optB88-vdW//rev-vdW-DF2 gives cyclo[C(C(C)(CH3))CCC(C)CHCH] adsorbed on Ru(0001) (remark: the same calculation in rev-vdW-DF2 missed its lab check) a formation energy relative to CH4(g) and H2(g) of 10.60 eV. HISS gives missing O atom with 2 H atoms added, near the boundary of amorphous SiO2 on amorphous InGaZnO4 (a-SiO2 side of interface 1, d = 1.6 Å) (remark: one site in one model; shallow levels aren't counted; the passivant doesn't stay bonded at the defect; includes a wider rearrangement of the stack; its depth differs with its charge) a stable charge state at the VBM of amorphous InGaZnO4 of 4 e and an equilibrium charge state at EF = EC in a-InGaZnO4 of 2 e. B2GP-PLYP-D3(BJ)//ωB97X-D3(BJ) predicts that the reaction InCl(OH)(g) + e⁻ → In(OH)(g) + Cl⁻(g) (remark: not checked against measurements) has a thermodynamic threshold (T = 0 K) of -1.61 eV. r2SCAN+rVV10 gives a free-standing (011) film of 8 cation layers cut from polar orthorhombic (Pca21) HfO2 (polar axis c, at +1.5% biaxial strain, bare) (remark: not checked against measurements; it may have no barrier to the lower form; only metastable) an effective co-ordination number of cation layer 1, counting inwards from the face with positive bound polarisation charge of 5.3, an effective co-ordination number of cation layer 2, counting inwards from the face with positive bound polarisation charge of 6.6, an effective co-ordination number of cation layer 3, counting inwards from the face with positive bound polarisation charge of 6.0, an effective co-ordination number of cation layer 4, counting inwards from the face with positive bound polarisation charge of 6.1, an effective co-ordination number of cation layer 5, counting inwards from the face with positive bound polarisation charge of 6.5 and an effective co-ordination number of cation layer 6, counting inwards from the face with positive bound polarisation charge of 6.7. rev-vdW-DF2//PBE0-D3(BJ) predicts that the gas-phase reaction Si(CH3)3(OC(CF3)(CHC(CF3)(O))) → Si(CH3)3(OC(CF3)(CHCO)) + CF3 (remark: not checked against measurements) has a molar reaction enthalpy at 298 K of 318.9 kJ/mol. rev-vdW-DF2 gives the band of the C-C stretch of CH3 bonded to C (mixed with the rock of CH3 bonded to C; one mode per cell) at the reacting site after the step AsH2C(CH3)3(g) → AsHC(CH3)3* + H* (at two bonded surface atoms (bare Al and bare As)) on clean AlAs(110) (slab model with a cell area of 1.4 nm²) (remark: the product may have lower forms) a bond length averaged over the stretching bonds of 1.529 Å. r2SCAN + T-matrix and Boltzmann transport predicts that P on C's site in 4H-SiC (P63mc) (4H polytype, quasi-cubic (k) C site, charge +1, no free-carrier scattering, averaged over directions) (remark: this method missed its lab check on dopants that give free carriers; the defect's scattering is probably a little low) has a 300 K lattice thermal conductivity at a defect density of 1E17 cm-3 of 428 W/(m K), a κph (T = 300 K, n_def = 1 × 10¹⁸ cm⁻³) of 424 W/(m K), a κph (T = 300 K, n_def = 1 × 10¹⁹ cm⁻³) of 394 W/(m K), a κ_latt(300 K) at a defect concentration of 1×10²⁰ cm⁻³ of 291 W/(m K) and a phonon heat conductivity for 1 × 10²¹ defects per cubic centimeter at room temperature of 159 W/(m K). transition-state theory on HSE06-D3(BJ)//r2SCAN+rVV10 predicts that the reaction Si-H* + SiMe3(NMe2) → Si-NMe2* + SiHMe3 (SiMe3(NMe2) = (dimethylamino)trimethylsilane) on Si-H/NH-terminated β-Si3N4(0001) (6.0 and 6.0 nm⁻², respectively) (cell footprint 1.50 nm², gas pressure set to 10 Pa) (remark: r2SCAN+rVV10 missed its lab check on sticking probabilities; with estimated vibrations) has an Arrhenius activation energy at 250 °C, relative to the adsorbed state of 2.14 eV, a log10 of the rate constant from the adsorbed state in s⁻¹ at 250 °C of -10.4, a log10 of the reverse rate constant in s⁻¹ at 250 °C of -7.9 and a log10 of the reaction probability at 250 °C of -22.4. transition-state theory on rev-vdW-DF2//r2SCAN+rVV10 gives butanethiol adsorbed on dried a-SiO2 substrate with strained Si exposed at the surface and free OH at 1.4 groups/nm² (cell footprint 1.45 nm², gas pressure set to 10 Pa) (remark: not checked against measurements; one patch of a glass that a learned potential made; the slab has a lower form) a log₁₀ of the equilibrium fractional surface coverage of the undissociated molecule at 250 °C, reactions excluded of -4.1. B2GP-PLYP-D3(BJ)//ωB97X-D3(BJ) predicts that the gas-phase dissociative electron attachment e⁻ + Ni(C2Me2)(CO)2 → Ni(CO)2⁻ + MeC≡CMe (C2Me2: 2-butyne) (remark: not checked against measurements; the double hybrid and the other functionals disagree; spin-contaminated) has a thermodynamic threshold (T = 0 K) of 2.99 eV. PBE0-D3(BJ)//ωB97X-D3(BJ) predicts that the gas-phase dissociation GaOBr → GaO + Br (remark: not checked against measurements) has a bond dissociation energy at 0 K of 3.12 eV. CCSD(T)//ωB97X-D3(BJ) gives gas-phase SiCl(OH)3 fragmenting into Si(OH)3 and atomic chlorine (remark: not checked against measurements) a bond dissociation energy at 0 K of 5.09 eV. r2SCAN+rVV10 gives rutile TiO2 with 2 Ti replaced by Al and 1 oxygen vacancy in a supercell of 8 formula units (lowest arrangement found, (110) film strained 50% of the way to the lattice of RuO2, space group Cm) (remark: not checked against measurements) a relative contribution of O orbitals to the VB edge of 0.98, a fractional contribution of titanium to the conduction band edge of 0.90 and a fractional contribution of oxygen to the conduction band edge of 0.09. PBE0-D3(BJ)//ωB97X-D3(BJ) gives the gas-phase dissociative ionization e⁻ + Mn(MeCp)(CO) → Mn(CO)⁺ + MeCp + 2 e⁻ (remark: not checked against measurements) a thermodynamic threshold (T = 0 K) of 9.87 eV. HSE06 on r2SCAN+rVV10 geometries gives the 2D heterojunction of monolayer GaSe and polar α-In2Se3-structured monolayer Ga2Se3 (1×1-on-1×1 heterostructure, misfit strain in the polar layer, its tetrahedral side in contact, its dipole directed toward GaSe) (remark: not checked against measurements) a VBM energy difference ΔE_VBM (GaSe minus polar layer) of -0.915 eV and an Ev of GaSe (vacuum level below the polar layer set to zero) of -7.485 eV. rev-vdW-DF2//r2SCAN+rVV10 gives the etch step *IrCl2 + *Cl → IrCl3(g) (the Ir is an adatom, and takes Cl from the terrace) on Ir(111) with 5.9 Cl per nm² on its terrace (1.02 nm² cell) (remark: not checked against measurements; the open-shell product is less sure) a ΔE_rxn (to separated products) of 4.02 eV, an E_des of the gaseous product of 4.28 eV and a desorption energy of the gaseous product from its lowest adsorbed form found of 4.35 eV. ωB97M-V/C-PCM//B3LYP-D4 with no outer waters predicts that the reaction [Ru(C2H3O2)(H2O)5]²⁺ + C2H3O2⁻ ⇌ [Ru(C2H3O2)2(H2O)4]⁺ + H2O in aqueous solution (ligand, in any protonation state: acetate) (remark: the same calculation in ωB97M-V/SMD missed its lab check) has a lg K for complex formation at 25 °C of 20.4. HSE gives Ga/Lu co-substituted wurtzite AlN with cation-site fractions of 12.5% Ga and 12.5% Lu (0 GPa, Al36Ga6Lu6N48 quasirandom supercell, single configuration) (remark: the same calculation in r2SCAN+rVV10 missed its lab check) an electromechanical coupling coefficient k_t² of 8.6 %. B2GP-PLYP-D3(BJ)//ωB97X-D3(BJ) predicts that the gas-phase ion-pair formation e⁻ + 4-FC6H4NH2 → C6H4F⁺ (SMILES Fc1cc[c]cc1) + NH2⁻ + e⁻ (parent molecule: 4-fluoroaniline) (remark: not checked against measurements) has a thermodynamic threshold (T = 0 K) of 12.28 eV. DLPNO-CCSD(T)/CBS//B3LYP-D4 plus ωB97M-V/SMD solvation gives the aqueous reaction of HF with Si(NH2)(OH)2–NHSiH3 (a molecular model of silicon nitride) to cleave the Si–N linkage (1 M etchant, 3 more waters treated explicitly, associative channel) (remark: this method missed its lab check) a Gibbs free energy of the product complex relative to the separated reactants at 25 °C of -76.0 kJ/mol. LC-ωPBE-D3(BJ)/SMD//B3LYP-D4 predicts that Sn–O bond cleavage in Sn(OH)3-OSn(OH)3 (a cluster model of SnO2) by HF in aqueous solution (no further explicit waters, etchant at 1 mol/L, a path on which the metal first binds the new group) (remark: this method missed its lab check; in ωB97M-V/SMD it lies below a neighboring minimum, so is no barrier from that side; includes the metal's uptake of water; the metal may hold too few waters; forms with a further bridge, which can be much lower, were left out) has a ΔG at 25 °C from the separated reactants to the first transition state (Sn–F bond formation with hydrogen transfer) of -1.5 kJ/mol. r²SCAN gives an O atom (bonded to 2 In and 1 Zn; 3.97 Å from the defect) at an O vacancy (charge 0; the missing O was bonded to 1 In, 1 Ga and 2 Zn; nearest metals Zn at 2.1 Å, Ga at 2.2 Å, In at 2.3 Å, Zn at 2.4 Å and Zn at 3.0 Å) in amorphous InGaZnO4 of low density (4.75 g/cm³) (remark: such values missed their lab check; a learned potential made the glass) a nuclear quadrupole coupling constant C_Q of ¹⁷O of -5.41 MHz and an EFG tensor asymmetry of 0.83. CCSD(T)//ωB97X-D3(BJ) predicts that the gas-phase ion-pair formation e⁻ + HNEt2 → NHEt⁺ (rearranged) + C2H5⁻ + e⁻ (parent molecule: diethylamine) (remark: not checked against measurements) has a thermodynamic threshold (T = 0 K) of 9.05 eV. HISS + transition-state theory with r2SCAN prefactors predicts that H_i in a-Ga-Zn-O (Ga:Zn = 1:1) (average over sites) (remark: a learned potential made the glass; not checked against measurements; in r2SCAN it would probably ionise first at some sites) has a log10(rate/s⁻¹) at T = 100 °C, metal-bound H hopping to another metal by the lowest-barrier path, charge -1 of 1.8, a log10(rate/s⁻¹) at T = 250 °C, metal-bound H hopping to another metal by the lowest-barrier path, charge -1 of 5.0 and a log10(rate/s⁻¹) at T = 400 °C, metal-bound H hopping to another metal by the lowest-barrier path, charge -1 of 6.8.